DFT results

PBEsol (partly with r²SCAN force constants) + T-matrix and Boltzmann transport predicts that a Cl-on-O substitution in α-aluminum(III) oxide [R3̄c, No. 167] (BTE-RTA, T = 300 K, q = +1, n_def = 1e20 cm⁻³, carrier-phonon scattering not included) (remark: the same calculation in r2SCAN missed its lab check on dopants that give free carriers; the defect's scattering is probably a little low) has a 50% accumulation frequency of the lattice thermal conductivity of 4.3 THz and a phonon mean free path (MFP) at which cumulative κ reaches 50% of the total of 58 nm.

PBE0-D3(BJ)//ωB97X-D3(BJ) gives gaseous ZrI2 (name: zirconium diiodide) a VIE of 7.31 eV.

PBEsol gives the band of the umbrella of SiH3 bonded to Si (one mode per cell) at the reacting site after the step Si2H6(g) → Si2H5* + H* (at the two atoms of one dimer (bare Si and bare Si)) on clean Si0.25Ge0.75(001)-2×1 (2.5 nm² cell) (remark: the product may have lower forms) a harmonic frequency ω of 746 cm^-1.

HSE06 on r²SCAN+rVV10 geometries gives Ti-doped layered hexagonal Al₀.₇₅Sc₀.₂₅N with charge-compensating cation vacancies (Ti on 18.8%, vacancies on 6.25% of cation sites), layers held flat (unstressed, disorder represented by a single Al₂₄Sc₁₂Ti₉N₄₈ quasirandom cell) (remark: not checked against measurements) a valence band edge relative to the wurtzite VBM, with levels aligned at the anions of 0.27 eV and a ΔE_c relative to wurtzite (anion-aligned) of -0.33 eV.

transition-state theory on RPBE//r²SCAN+rVV10 predicts that the reaction SiCl3* + H* → SiCl2* + HCl(g) (elimination from an adsorbed fragment; the group's Cl leaves with the other site's H, and its Si atom bonds to that site) at two bonded surface atoms (Si-SiCl3 and Si-H) on otherwise H-terminated Si(110) (periodic cell with a 1.25 nm² cross section) (remark: not checked against measurements) has a base-10 logarithm of the rate constant in s⁻¹ for crossing the activation barrier at 400 °C of -6.9, a base-10 logarithm of the rate constant in s⁻¹ for crossing the activation barrier at 600 °C of -2.1, a base-10 logarithm of the rate constant in s⁻¹ for crossing the activation barrier at 800 °C of 0.8 and a base-10 logarithm of the rate constant in s⁻¹ for crossing the activation barrier at 1000 °C of 2.9.

PBEsol (partly with r²SCAN force constants) + T-matrix and Boltzmann transport gives As on Ga's site in alpha-Ga2O3 [R-3c] (charge +2, no free-carrier scattering, 1e20 defects/cm³) (remark: the same calculation in r2SCAN missed its lab check on dopants that give free carriers; the defect's scattering is probably a little low) a defect contribution to the mean phonon scattering rate at 1.5 THz of 0.51 ns⁻¹, a defect contribution to the mean phonon scattering rate at 2 THz of 2.1 ns⁻¹, a defect contribution to the mean phonon scattering rate at 3 THz of 25 ns⁻¹, a defect contribution to the mean phonon scattering rate at 4 THz of 55 ns⁻¹, a defect contribution to the mean phonon scattering rate at 6 THz of 53 ns⁻¹ and a defect contribution to the mean phonon scattering rate at 8 THz of 88 ns⁻¹.

ωB97X-D3(BJ) gives gaseous Ga(C5Me5)Me2 (name: dimethyl(pentamethylcyclopentadienyl)gallium) a Hirshfeld charge on Ga of 0.47 e, a Hirshfeld charge on the pentamethylcyclopentadienyl ligand of -0.13 e, a least positive Hirshfeld (stockholder) charge on one coordinated methyl group of -0.17 e and a most positive net charge on a single CH3 ligand from Hirshfeld population analysis of -0.16 e.

CCSD(T)//PBE0-D3(BJ) gives the gas-phase reaction Co(MeCp)2 + H2 → Co(MeCp)H + MeCpH (remark: not checked against measurements; the saddle lies below the separated products; a ground state's spin is unsure; a large T1 diagnostic; the products need a change of spin; oxidative addition wasn't searched) an enthalpy of activation at 298 K (one step, relative to separated reactants) of 162.5 kJ mol⁻¹.

PBEsol on r²SCAN geometries gives interstitial Co diffusion in zirconium boride [P6/mmm, No. 191] (remark: not checked against measurements) a migration energy in the (001) plane of 1.31 eV, a 3D migration barrier of 1.66 eV, an E_int − E_min, with E_int for the true interstitial and E_min for the lowest-energy form, on a host site of 0.75 eV and a migration barrier for purely interstitial diffusion, without occupying a host lattice site of 0.57 eV.

RPBE//rev-vdW-DF2 gives an adlayer of CH3C on Si-terminated HfSi(210) (axes b < c < a) (1.07 nm² cell) (remark: not checked against measurements) a mean formation energy per adsorbate at 8.4 per nm², against CH₄(g) and H₂(g) of 3.00 eV, a mean formation energy per adsorbate at 9.4 per nm², against CH₄(g) and H₂(g) of 3.20 eV, a mean formation energy per adsorbate at 10.3 per nm², against CH₄(g) and H₂(g) of 3.47 eV and a mean formation energy per adsorbate at 11.2 per nm², against CH₄(g) and H₂(g) of 3.64 eV.

optB88-vdW//rev-vdW-DF2 gives the dissociation of adsorbed CH₂C(C)C into adsorbed CHC(C)C and H on Ni(111) (remark: not checked against measurements) a ΔE of reaction with adsorbates at infinite separation of 0.53 eV.

r2SCAN predicts that interstitial H diffusion in fcc aluminium (path: the lowest for long-range travel) (remark: a rival form or path lies close; the same calculation in PBEsol missed its lab check) has a lowest principal component of the activation elastic dipole tensor, transition state minus the orientation average of the ground state (positive if the crystal expands) of -0.4 eV, a middle principal value of the elastic dipole difference between the transition state and the orientational average of the ground state, positive for expansion of 0.5 eV and a largest principal value of the saddle-point elastic dipole tensor relative to the orientationally averaged ground-state dipole tensor (positive for lattice expansion) of 0.5 eV.

rev-vdW-DF2 predicts that the reaction SiCl* + H* → HCl* + Si* on Si-terminated IrSi(011) (axes b < a < c) (remark: this method missed its lab check) has an activation barrier with respect to the separately adsorbed reactants of 1.51 eV.

PBEsol + non-self-consistent spin-orbit coupling on rescaled r²SCAN geometries predicts that a free-standing 0.41 nm thick (11-20) film of Ru [P63/mmc] (3 atomic layers, 300 K, current along [0001]) (remark: not checked against measurements; functionals differ widely on its moments) has a G_ball/W (ΔE_F = -0.2 eV) of 6.38 G₀/nm, a G_ball/W (ΔE_F = -0.1 eV) of 6.48 G₀/nm, a G_ball/W (ΔE_F = +0.1 eV) of 6.63 G₀/nm and a G_ball/W (ΔE_F = +0.2 eV) of 8.21 G₀/nm.

ωB97M-V/SMD//B3LYP-D4 gives HCl-mediated Al–O bond scission in the Al₂O₃ model cluster AlF₂(H₂O)-OAl(OH)₂(H₂O) in water (extra explicit H2O: 3, etchant: 1 mol/L, preassociated, pathway: metal binds incoming ligand first) (remark: this method missed its lab check; includes the metal's uptake of water; the metal may hold too few waters; forms with a further bridge, which can be much lower, were left out) an electronic energy of the reactant complex relative to the isolated reactants of -110.6 kJ mol⁻¹, a ΔE_elec of TS1 (Al-Cl formation) vs. separated reactants of -79.7 kJ mol⁻¹, an electronic energy of the intermediate (bond intact, new non-water ligand on the metal) relative to separated reactants of -102.5 kJ mol⁻¹, a ΔE_elec of the Al–O bond-breaking transition state TS2 vs. separated reactants of -70.1 kJ mol⁻¹ and a product complex (PC) electronic energy relative to infinitely separated reactants of -79.3 kJ mol⁻¹.

ωB97M-V//ωB97X-D3(BJ) predicts that the gas-phase dissociative electron attachment e⁻ + GaCl(NMe2) → Ga(NMe2) + Cl⁻ (remark: not checked against measurements) has a thermochemical threshold at 0 K of -1.16 eV.

r²SCAN-D4//PBE0-D3(BJ) predicts that the gas-phase reaction AlMe2(OH) → AlMe2 + OH (remark: not checked against measurements) has a DH_298 (bond dissociation enthalpy) of 527.7 kJ mol⁻¹.

optB88-vdW//r²SCAN+rVV10 gives the reaction O-H* + Hf(NMe2)4 → O-Hf(NMe2)3* + HNMe2 (Hf(NMe2)4 = tetrakis(dimethylamido)hafnium) at a full inhibitor layer of trimethoxy(propyl)silane (bound by Si(nPr)(OMe)3 + H* → SiC5H13O2* + CH4O; 2.5 per nm²), less one molecule per cell, on amorphous HfO₂ with 6.7 OH per 100 Å² of surface (lateral cell area: 1.19 nm²) (remark: not checked against measurements; one patch of a glass that a learned potential made) a ΔE_r for forming the adsorbed products from the non-interacting reactants of -1.13 eV and a reaction energy from the separated reactants to the separated products of -0.44 eV.

PBEsol predicts that antipolar orthorhombic (Pbca) Hf0.5Zr0.5O2 with Ge on 25% of the cation sites (stress-free, one quasi-random Hf12Zr12Ge8O64 cell) (remark: not checked against measurements) has a computed electronic band gap (counting any defect levels) of 3.0 eV.

B2GP-PLYP-D3(BJ)//ωB97X-D3(BJ) predicts that gaseous SiF2(NHtBu) (name: (tert-butylamido)difluorosilicon) (remark: not checked against measurements) has a VIE of 8.24 eV, an AIE of 6.97 eV, a vertical first electron affinity of 0.79 eV, an adiabatic electron affinity (AEA) of 1.64 eV and a VDE (anion) of 2.49 eV.

LAK on r²SCAN geometries predicts that a Ga atom (bonded to 4 O; 3.99 Å from the defect) at an O vacancy (charge +2; the missing O was bonded to 2 In, 1 Ga and 1 Zn; nearest metals Ga at 1.7 Å, Zn at 2.1 Å, In at 2.4 Å, In at 2.5 Å and In at 3.5 Å) in amorphous phase of In-Ga-Zn-O with 2:3:1 cation stoichiometry (remark: such values missed their lab check; a learned potential made the glass; includes a lasting rearrangement of the glass) has a ⁷¹Ga quadrupole coupling C_Q (eQV_zz/h) of 17.8 MHz.

harmonic transition-state theory on rev-vdW-DF2 predicts that CCHCHCHCCHCHC(a) → CHCHCHC(a) + CCHCHC(a) on iodine-precovered rhodium (111) at 3.0 I nm⁻² (simulation cell of 1.01 nm² in the surface plane) (remark: this method missed its lab check on clean surfaces' barriers) has a log10(k_f/s⁻¹) at 200 °C of 1.9, a log10(k_f/s⁻¹) at 300 °C of 3.9, a log10(k_f/s⁻¹) at 400 °C of 5.4 and a log10 k_b (s⁻¹ per site, unit coverages) at 300 °C of 1.1.

PBEsol predicts that Be on Mo's site in Mo [Im-3m] (remark: this method missed its lab check) has a change in defect formation energy at -1.5% volumetric strain under hydrostatic deformation of -134 meV, a change in defect formation energy at +1.5% volumetric strain under hydrostatic deformation of 122 meV, a formation energy shift under -2% in-plane biaxial strain on (110) of -222 meV, a formation energy shift under +2% in-plane biaxial strain on (110) of 156 meV, a ΔE_f at -1% strain under uniaxial stress along [100] of -48 meV and a ΔE_f at +1% strain under uniaxial stress along [100] of 35 meV.

RPBE predicts that Pd GB diffusion in fcc Au (along the Σ7 (321)[1̄11] symmetric tilt GB) (remark: the same calculation in r2SCAN missed its lab check) has an energy penalty for substitutional occupancy by Pd relative to its most stable state there of 0.00 eV, a relative stability of the Pd_Au–V_Au pair (energy above the most stable Pd state there) of 0.25 eV and an E(Pd interstitial or interstitialcy) − E(most stable Pd state there) of 0.51 eV.

ωB97M-V/SMD//B3LYP-D4 with 12 explicit outer waters and a learned potential's vibrations predicts that the aqueous conversion of [Ce(C3H3O4)(OH)(H2O)6]²⁺ (dodecahedral, singlet, ligand bound by 1 carboxyl O, protonated at carboxyl O) to [Ce(C3H3O4)(OH)(H2O)6]²⁺ (tricapped trigonal prismatic, singlet, ligand bound by 2 carboxyl O, protonated at carboxyl O) (ligand, in any protonation state: malonate) (remark: not checked against measurements; unsure by about 10 kJ/mol) has a standard Gibbs energy change at 25 °C of 17.0 kJ mol⁻¹.

r²SCAN+rVV10 gives polar orthorhombic (Pca21) HfO₂ with Ti on 6.25% of the cation sites ((111) epitaxial film, 0% biaxial strain, alloy modeled by one Hf₃₀Ti₂O₆₄ SQS) a mean Born effective charge on Ti atoms of 5.19 e, a mean Born effective charge on Hf atoms of 5.23 e and a mean Born effective charge on O atoms of -2.61 e.

r²SCAN+rVV10 predicts that Hf(NEt2)4 adsorbed on amorphous SiO2 with 2.1 OSiMe3 and 2.1 OH per nm² (not dissociated, surface concentration 0.69E14 cm-2) (remark: not checked against measurements; one small patch, and a learned potential made the glass; the surface is metastable, as it has a lower form) has an adsorbate binding energy E_b (more negative = stronger binding) of -0.98 eV.

r2SCAN gives an O atom (bonded to 2 Ga and 1 Zn at 1.83 to 2.15 Å) in amorphous InGaZnO₄ with a low mass density of 4.75 g cm⁻³ (pristine, quenched model 8) (remark: such values missed their lab check; a learned potential made the glass; the sign means little, as η is near 1) a NQCC C_Q for ¹⁷O of -3.44 MHz and a quadrupolar asymmetry parameter η_Q of 0.93.

dielectric-dependent range-separated hybrid r²SCAN predicts that Ni adsorbed on free-standing single-layer 2H-WSe₂ (remark: a further charge may be stable) has a maximum stable defect charge q_max of 1 e and a most negative stable charge state of 0.00 e.

transition-state theory on ωB97M-V//r²SCAN+rVV10 predicts that the reaction [CH3O3S]* + MoO2Cl2 → Cl* + [CH3O3S]MoO2Cl at a full inhibitor layer of methanesulfonic acid (bound by MeSO3H + NH2* → CH3SO3* + NH3; 3.4 per nm²), less one molecule per cell, on amorphous Si₃N₄ with surface densities of 4.3 NH₂ and 4.3 NH per nm² (lateral cell area 1.16 nm², under 10 Pa of gas) (remark: not checked against measurements; its edge-sharing tetrahedra may be unusually reactive; one patch of a glass that a learned potential made; the slab has a lower form; with estimated vibrations) has a lg(k/s⁻¹) for the reaction starting from the adsorbed state, 400 °C of -4.6.

r2SCAN predicts that an unsupported Ø 1.71 nm nanowire with [100] axial orientation, made of nickel monoaluminide [Pm3̄m, No. 221] (56-atom Al₂₈Ni₂₈ repeat unit) has a fractional coordination loss 1 − ⟨Z⟩/Z_bulk of the ideal cut (neighbors within 2.97 Å) of 14 % and a proportion of under-coordinated atoms in the unrelaxed, as-cut geometry of 50 %.

HSE06-D3(BJ) on r²SCAN+rVV10 geometries predicts that antiparallel bilayer SnSe₂ sliding from AbC AcB to AbC BaC stacking (bottom-up stacking notation, uppercase anions) (remark: not checked against measurements) has a change in the electrostatic potential step (top vacuum minus bottom vacuum) of -28.9 mV and a reversible 2D polarisation P_⊥ (half the absolute change in perpendicular dipole moment per unit area) of 0.128 pC/m.